rigid-ion Morse (force field) run on Ti3SnO8 in R-3 (remark: doubtful: the cell and its end members may not have kept one structure) finished: energy of mixing from SnO2 and TiO2 in the Pa-3 structure = -17.54 meV/atom